Simulation summary

We ran PBEsol ΔSCF on r2SCAN+rVV10 geometries on a surface Ru atom (bonded to 9 Ru, and to Mo of the adsorbate; 0.1 Å below the adsorbate-free surface's top heavy atom) beside intact adsorbed Mo(NtBu)2(NMe2)2 on bare Ru(0001) (coverage 0.63 per nm²) (remark: its lab check passed, but had no case like this; partly dissociated, with a bond stretched by over 18%) and found that its core-level Ru 3d5/2 binding energy (from the Fermi level, calibrated to one measured line) is 279.79 eV and its core-level Ru 3d5/2 binding-energy shift (relative to the substrate's own line) is -0.20 eV.